Task: estimate the r²SCAN+rVV10 result for the etch reaction GaF3(s) + CH4(g) → GaF2(CH3)(g) + HF(g) of bulk solid phase of GaF3 [R-3c].
Answer: net reaction energy per atom removed 3.48 eV

Q: What does rev-vdW-DF2 on r²SCAN+rVV10 geometries give for one Xe atom on free-standing pristine graphene (remark: r2SCAN+rVV10 missed its lab check on the few such cases measured)?
A: The physisorption energy (negative if bound) is -0.152 eV.

Q: What does rev-vdW-DF2 give for Ni(CH2CHCH2) adsorbed on Ni/Si-terminated NiSi(010) (axes b < a < c) (remark: this method missed its lab check)?
A: The energy of formation from Ni(s), CH4(g) and H2(g) is 1.19 eV.

Task: estimate the binary-encounter-Bethe (BEB) theory on Hartree-Fock orbitals with an ωB97M-V threshold result for gaseous NS (name: nitrogen monosulfide) (remark: not checked against measurements).
Answer: Maxwellian EII rate coefficient at kT_e = 2 eV 1.4e-16 m³/s, Maxwellian EII rate coefficient at kT_e = 3 eV 1e-15 m³/s, Maxwellian EII rate coefficient at kT_e = 5 eV 6.3e-15 m³/s and Maxwellian EII rate coefficient at kT_e = 10 eV 3.2e-14 m³/s

Q: What does r²SCAN-D4//PBE0-D3(BJ) give for the gas-phase reaction InH(NMe2)2 → InH(NMe2) + NMe2 (remark: not checked against measurements)?
A: The ΔH_diss(298 K) of the bond is 214.2 kJ/mol.

Task: estimate the r²SCAN on HSE06 geometries result for a missing hafnium atom (v_Hf) in orthorhombic HfO2 [Pca21] (charge -1, spin 1/2, about C1 symmetry, nucleus: Hf with 7 O at 2.08 to 2.29 Å, 2.97 Å from the atom with the most spin) (remark: the state is in doubt; the electron may be partly the host's own; the isotropic part lacks core polarization).
Answer: ¹⁷⁷Hf isotropic hyperfine parameter a_iso 26.4 MHz and ¹⁷⁷Hf anisotropic hyperfine parameter b (A∥ = a + 2b) 3.98 MHz

Q: What does rev-vdW-DF2 give for Ir(EtCp)(chd) adsorbed on Ir(111) precovered with 5.0 O per nm² (1.61 nm² cell, chd: 1,3-cyclohexadiene) (remark: an adsorbed state may be short-lived)?
A: The adsorbate net charge from Bader charge analysis is 0.46 e, the work-function difference between the surface with and without the adsorbate is -1.59 eV and the highest harmonic vibrational frequency of the adsorbate is 3153 cm⁻¹.

Task: estimate the HISS result for a sulfur dopant on an oxygen site (S_O) in α-Al2O3 [R-3c] (total magnetization (μB): 1 for q = +3, 0 for q = +2, metastable minimum for q = +2) (remark: it has rearranged away from the named sites; one charge is never the lowest (negative U)).
Answer: configuration-coordinate difference ΔQ between the q = +3 and q = +2 equilibrium geometries 6.78 amu^½ Å and maximum displacement of any atom between the q = +3 and q = +2 geometries 0.80 Å

Task: estimate the r²SCAN on HSE06 geometries result for an arsenic dopant on a silicon site next to a missing silicon atom (As_Si–v_Si) in α-quartz SiO2 (charge 0, spin 1/2, about C1 symmetry, nucleus: Si with 4 O at 1.61 to 1.62 Å, 3.12 Å from the atom with the most spin) (remark: the isotropic part lacks core polarization).
Answer: ²⁹Si isotropic hyperfine coupling constant 0.03 MHz and ²⁹Si anisotropic hyperfine parameter b (with A∥ = a + 2b) -0.41 MHz

Task: estimate the ωB97M-V//ωB97X-D3(BJ) result for the gas-phase dissociation Al(NEt2)3⁻ → Al(NEt2)2 + NEt2⁻ (remark: not checked against measurements; the ion is at best metastable).
Answer: 0 K dissociation energy 3.10 eV

Q: What does rev-vdW-DF2 give for the C–H activation step C5H6(a) → C5H5(a) + H(a) on rhodium (211) (remark: not checked against measurements)?
A: The ΔE of reaction with adsorbates at infinite separation is -0.30 eV.

Task: estimate the DFT-LDA result for t-ZrO2:Zn (P42/nmc) with 3.12% Zn on the cation sublattice and 1.56% charge-compensating V_O on the O sublattice (in-plane cell vectors of the polar phase's (111) plane scaled by -2% biaxial strain, own orientation of lowest energy, one special quasi-random Zr31ZnO63 cell) (remark: not checked against measurements).
Answer: short lattice constant of the pseudocubic cell 5.014 Å, intermediate pseudocubic lattice parameter 5.015 Å and longest pseudocubic lattice parameter 5.100 Å

Task: estimate the r²SCAN+rVV10 result for one Cl2 molecule in Si4O5N2 in the amorphous state (static geometry at the minimum-energy site of one simulation cell, centre 2.42 Å from the closest atom of the guest-free glass, closest contact Cl···O = 2.84 Å) (remark: a learned potential made the glass; for the intact gas, which may also react with the glass).
Answer: maximum guest harmonic frequency in the frozen-host approximation 510 cm⁻¹, 2nd highest harmonic frequency from the guest-only partial Hessian 200 cm⁻¹, guest harm. vib. freq. (3rd highest, glass fixed) 170 cm⁻¹, 4th highest guest harmonic frequency in the frozen-host approximation 150 cm⁻¹, 5th highest guest harmonic frequency in the frozen-host approximation 100 cm⁻¹ and 6th highest guest harmonic frequency in the frozen-host approximation 80 cm⁻¹

Q: What does HSE06 on r²SCAN geometries give for a Zn atom (bonded to 4 O; 3.31 Å from the defect) at interstitial H (charge -1; as H on metal; nearest metals Zn at 1.7 Å, Zn at 1.7 Å, Zn at 2.9 Å, Ga at 3.0 Å and Zn at 3.3 Å) in amorphous InGaZnO_x (In/Ga/Zn molar ratio 1/3/6) (remark: such values missed their lab check; a learned potential made the glass; usually not the lowest form at this charge; includes a lasting rearrangement of the glass)?
A: The ⁶⁷Zn quadrupole coupling constant (C_Q) is 27.7 MHz.

Q: What does r²SCAN+rVV10 give for tetragonal-phase (P4mm) BaTiO3(001) with SrO-terminated SrVO3(001) top and bottom contacts shorted together (17 cation planes thick, ending in TiO2, cubic perovskite SrVO3 strained to fit the film, abrupt single-domain model, at the interface that the polarization points toward) (remark: not checked against measurements)?
A: The distance along the interface normal from the film's last cations to the 1st electrode layer is 1.88 Å, the buckling of the first electrode layer is 0.04 Å, the net charge of the nearer electrode half by Bader partitioning, normalised to interface area is 0.99 e/nm², the mean Bader charge q_Bader of the film's outermost O is -1.31 e and the maximum height of the film's O atoms above its outermost cation plane is -0.04 Å.

Task: estimate the HSE06 + Boltzmann transport with a constant mean free path result for Cs [Fm-3m] (r2SCAN structure) (remark: the same calculation in r2SCAN missed its lab check).
Answer: low-field Hall coefficient R0 at T = 295 K -7.41 ×10⁻¹⁰ m³/C

Task: estimate the RPBE//r²SCAN+rVV10 result for the etch reaction Mo(s) + 3 CO(g) → Mo(CO)3(g) of bulk molybdenum [Im-3m] (remark: only r2SCAN+rVV10 has a lab check's verdict).
Answer: net reaction energy per atom removed -0.04 eV

Q: What does DD-RSH-CAM give for a silicon dopant on a cadmium site (Si_Cd) in wurtzite CdS [P63mc]?
A: The r_min(Si–S), charge state q = +2 is 2.16 Å, the silicon displacement from the lattice site in the +2 charge state is 0.01 Å, the r_min(Si–S), charge state q = 0 is 2.31 Å and the silicon displacement from the lattice site in the 0 charge state is 0.16 Å.

Q: What does HISS give for O vacancy with added H near the amorphous HfO2/amorphous In3GaZn2O8 interface (in the amorphous HfO2, 5.1 Å away from interface 1) (remark: one site in one model; shallow levels aren't counted; the passivant doesn't stay bonded at the defect)?
A: The stable defect charge at EF − EV = 0, with EV that of a-In3GaZn2O8 is 3 e and the equilibrium charge state at EF = EC in a-In3GaZn2O8 is 1 e.

Task: estimate the r²SCAN ΔSCF result for the nearest metal to an H on metal at an O vacancy holding two H (charge 0) in amorphous InGaZnO_x (In/Ga/Zn molar ratio 1/1/2) (remark: not checked against measurements; a learned potential made the glass; some sites include a lasting rearrangement of the glass).
Answer: Zn 2p BE shift vs. the defect-free film's Zn mean (highest of 4 sites occupied by Zn) 0.48 eV and site-to-site variation (1σ) in the Zn 2p core-level shift across the 4 sites where the atom in question is Zn 0.46 eV

Task: estimate the r²SCAN with a full core hole result for an O atom (of a hydroxyl; neighbours In at 2.23 Å (which has 5 O), In at 2.26 Å (5 O), Zn at 2.37 Å (4 O); H at 0.966 Å; 0.97 Å from the defect) at interstitial H (charge +1; as a hydroxyl; nearest metals In at 2.7 Å, In at 2.8 Å, Zn at 2.9 Å, In at 3.2 Å and In at 3.6 Å) in amorphous InGaZnO4 with a low mass density of 4.75 g cm⁻³ (remark: such values missed their lab check; a learned potential made the glass; includes a lasting rearrangement of the glass).
Answer: oxygen K-edge absorption threshold shift ΔE relative to the same atom in the absence of the defect 2.21 eV and O K-edge XANES centroid shift (same atom, with defect minus without) 0.83 eV

Q: What does r²SCAN + Landauer transport give for the Σ9(221)[1-10] STGB in CsCl-type RuAl with Si substituted for Al (GB solute coverage = 3.75 atoms nm⁻²) (remark: this method missed its lab check on pure metals' clean boundaries; may not be converged)?
A: The change in specific resistance relative to the clean grain boundary is 0.010 fΩ m², the resistance-area product is 0.860 fΩ m², the mean electron reflection probability is 54.2 % and the area-normalised Landauer conductance, G/A is 0.6308 ×10¹⁵ S/m².

Q: What does r²SCAN+rVV10 give for the etch step (*GeF)(*Si)2SiF + HF(g) → (*Si)2SiF2 + *GeHF (HF breaking the Si-Ge dimer bond) on fluorine-passivated Si0.5Ge0.5(100)-2×1 surface with a single F bonded to every dimer atom (reacting Si initially bonded to F (1.60 Å), Si (2.35 Å), Si (2.36 Å) and Ge (2.47 Å), breaking the 2.47 Å bond, cell area 1.22 nm²) (remark: one random arrangement of the alloy)?
A: The Si-F distance at the transition state (a bond that the reaction forms) is 1.91 Å, the Ge-H distance at the transition state (a bond that the reaction forms) is 2.16 Å, the scissile F–H bond length in the transition structure is 1.00 Å, the scissile Si–Ge bond length in the transition structure is 3.06 Å and the TS imag. freq. (lower limit) is 319 cm⁻¹.

Q: What does HSE give for a missing oxygen atom next to interstitial hydrogen (v_O–H_i) in c-In2O3 (total magnetization (μB): 1 for q = +2, 0 for q = +1, metastable minimum for q = +1) (remark: one charge is never the lowest (negative U); the pair isn't bound at some charges; the host also self-traps holes; from an extrapolated curve; such barriers missed their lab check, and real ones can be far lower)?
A: The Marcus barrier height for hole trapping at the defect with charge +1 is 2.02 eV.

Q: What does PBEsol on r²SCAN geometries give for Sb on Al's site at the top of the slip by 1/6[11-2] on (111) in Al [Fm-3m] (remark: not checked against measurements)?
A: The segregation energy at the site closest to the fault plane (negative = bound) is -0.182 eV.

Q: What does HISS give for a Si dangling bond (backed by three O) with B in place of the Si near the interface of SiO2 on Si(001) (in the amorphous SiO2, 3.1 Å away from interface 1) (remark: one site in one model; not checked against measurements)?
A: The passivation reaction energy (negative if exothermic) exchanging atoms with α-rhombohedral B and Si (Fermi level at mid-gap of Si) is -1.23 eV.

Task: estimate the r²SCAN with HSE06 band edges result for a boron dopant on a nitrogen site (B_N) in monoclinic YAl3N4 [Cm] (ordered alloy, lattice site 2a, coordination shell Al ×2, Y ×2 at avg. 1.99 Å, best-case growth for forming this defect, Δμ(B) = -0.57 eV, Δμ(N) = -2.89 eV w.r.t. the pure elements) (remark: an unsure finite-size correction; the host itself is unstable; the chemical potentials are unsure; not checked against measurements).
Answer: formation energy in the +5 charge state with the Fermi level at the valence band maximum -5.06 eV

Task: estimate the r²SCAN+rVV10 result for the reaction Hf(NEtMe)4 → Hf(NEtMe)3* + NEtMe* (Hf(NEtMe)4 = tetrakis(ethylmethylamido)hafnium) at a full inhibitor layer of trimethoxy(propyl)silane (bound by Si(nPr)(OMe)3 → SiC6H15O3* + ½ H2; 1.9 per nm²) on bare Ru(0001) surface (1.57 nm² supercell) (remark: not checked against measurements; the inhibitors move aside, over an unknown barrier).
Answer: transition-state energy relative to the separated reactants 1.62 eV, ETS − EIS, with the adsorbed state as initial state (IS) 2.53 eV, transition-state energy difference between the inhibited and uninhibited surfaces (inhibited − uninhibited, each at its best site) 4.71 eV and adsorbed-product state energy with respect to the isolated reactants -0.03 eV

Task: estimate the binary-encounter-Bethe (BEB) theory on Hartree-Fock orbitals with an ωB97M-V threshold result for gaseous BCl3(SMe2) (name: trichloro(dimethyl sulfide)boron) (remark: not checked against measurements).
Answer: maximum total electron-impact ionization cross section 20.0 Å² and electron energy E_max at peak ionization cross section 71 eV

Q: What does dielectric-dependent range-separated hybrid r²SCAN give for Br substitutional at the S site of freestanding single-layer 2H-MoS2 (remark: a further charge may be stable)?
A: The most stable charge state for EF at midgap is 1 e, the highest thermodynamically stable charge state is 1 e and the most negative stable charge state is -1 e.

Task: estimate the r²SCAN+rVV10//rev-vdW-DF2 result for the conversion of adsorbed TaF5 and adsorbed AlH3 into adsorbed AlH3F and adsorbed TaF4 on Al-terminated Al3Ta(110) (remark: this method puts whole depositions too far uphill).
Answer: ΔE of reaction with adsorbates at infinite separation -0.07 eV

Task: estimate the TASK on r²SCAN+rVV10 geometries result for 2H-MoSe2 (P63/mmc) with a substitutional Re_Mo density of 3.2×10²⁰ cm⁻³ (2% of the Mo sublattice) (layered bulk, neutral dopants in a periodic supercell, undoped r2SCAN+rVV10 lattice parameters, without SOC) (remark: not checked against measurements; its carriers are neither clearly free nor bound).
Answer: doped-to-undoped conduction band velocity ratio at the filling level for one electron per dopant, corrected for supercell band folding 0.99, unfolded CB spectral weight at EF assuming 1 e⁻ per dopant 80 %, contribution of rhenium orbitals to the conduction band at the hypothetical Fermi surface for one electron per dopant 5.7 % and projected weight of the undoped conduction band on the atom to be replaced, at the level one electron per dopant would reach 1.5 %